Simulation summary

We ran transition-state theory on r2SCAN+rVV10 on the etch step NF3(g) → F (on 3 W) + NF2 (on 1 W) (NF3 breaking its N-F bond) on bare WC(0001), ending in W (0.88 nm² cell) (remark: not checked against measurements) and found that its log10 of the rate constant (s⁻¹) from the adsorbed state at 25 °C is 11.2 and its log10 of the rate constant (s⁻¹) from the adsorbed state at 250 °C is 12.0.

When the cleavage of the Ta–O bond by aqueous H2PO4⁻ in the TaO(OH)2-OTaO(OH)2 cluster model of Ta2O5 (3 further explicit waters, etchant at 1 mol/L, a path on which the metal first binds the new group) is calculated with ωB97M-V/SMD//B3LYP-D4 (remark: this method missed its lab check; includes the metal's uptake of water; the metal may hold too few waters; forms with a further bridge, which can be much lower, were left out), the electronic energy ΔE of the product complex referenced to the free reactants is -122.3 kJ/mol.

We ran transition-state theory on rev-vdW-DF2//r2SCAN+rVV10 on the reaction C5H13O3Si* + H2 → C5H14O3Si + H* at a full inhibitor layer of trimethoxy(propyl)silane (bound by Si(nPr)(OMe)3 + H* → SiC5H13O2* + CH4O; 2.0 per nm²) on amorphous TiO2 with 4.1 OH per nm² (1.46 nm² cell, gas at 10 Pa) (remark: r2SCAN+rVV10 missed its lab check on layers' densities and losses; one patch of a glass that a learned potential made; the loss may only thin the layer; with estimated vibrations) and found that its log10 of the net rate per site in s⁻¹ at 150 °C, ignoring competing reactions is -20.4, its log10 of the net rate per site in s⁻¹ at 250 °C, ignoring competing reactions is -16.0, its log10 of the net rate per site in s⁻¹ at 350 °C, ignoring competing reactions is -13.1 and its log10 of the net rate per site in s⁻¹ at 450 °C, ignoring competing reactions is -11.0.

We ran rev-vdW-DF2 on Al(C2H5)2Cl(a) → Al(C2H5)Cl(a) + C2H5(a), Al3Sc(111), Al/Sc termination and found that its transition-state Al–C bond length for the bond being broken is 2.42 Å, its ν‡ (magnitude of the imaginary frequency, fixed slab) is 143 cm^-1, its Q_ads^TS (Bader, net) is -1.05 e and its ZPE correction to the forward barrier is -0.01 eV.